Computed values

At the LC-ωPBE-D3(BJ)/SMD//B3LYP-D4 level, the splitting of the silicon model compound Si(SiH3)F2-SiH3 at the Si-Si bond by the OH⁻ anion in water (3 additional explicit water molecules, 1 M etchant, associative mechanism) (remark: this method missed its lab check) shows a Gibbs free energy of the product complex relative to the separated reactants at 25 °C of -157.8 kJ mol⁻¹. At the HSE06-D3(BJ) on r2SCAN+rVV10 geometries level, a bilayer of WSSe (Se-W-S from the bottom) on WSe2 midway between AbA BcB and AbA CaC stacking (stacking order: bottom → top, anions: uppercase, in-plane lattices: strained to match) (remark: not checked against measurements) shows a ΔV (top vacuum − bottom vacuum) of -731.8 mV.